DFT results

We ran rVV10+SOC on a slab model of the (111) surface of V (about 8 Å thick, with Ti for the outermost V) and found that its density of states within about 0.2 eV of the Fermi energy is 1.553 states/eV per atom, its maximum local spin moment is 0.431 μB and its largest single-atom μ_orb (magnitude) is 0.008 μB.

We ran SOGGA on the Al_Mg defect in MgYIn (space group P31m, No. 157) (1 in 9) (remark: doubtful: it includes the strain energy of another functional's geometry) and found that its energy of substitution is 0.18 eV.

When Pd substituting for Si in Hf3Si2 (space group P4/mbm) (1 in 12) is calculated with mBEEF, the density of states within about 0.4 eV of the Fermi energy is 0.700 states/eV per atom.

We ran HSE on a neutral H interstitial in Ba6RhSb2 (space group P31m) (27-atom cell) and found that its density of states within about 0.4 eV of the Fermi energy is 0.675 states/eV per atom.

When Pb substituting for Ge (site 2 of 3) in LaYRh2Ge4 (space group C2/m) (1 in 16) is calculated with GGA-PBEsol, the density of states within about 0.4 eV of the Fermi energy is 0.431 states/eV per atom.

We ran GGA-PBEsol on Lu2ScCuO6 (space group P-1, No. 2) and found that its V/N is 11.6 Å3/atom.

We ran HSE on a (110) slab of BaCuMnSe3 (space group Cmcm, No. 63) (3.8 Å film) (remark: doubtful: it includes the strain energy of another functional's geometry) and found that its surface energy σ is 0.30 J m⁻².

When the Ba_K defect in KCu4S3 (space group P4/mmm, No. 123) (1 in 4) is calculated with GAM, the density of states within about 0.4 eV of the Fermi energy is 0.460 states/eV per atom.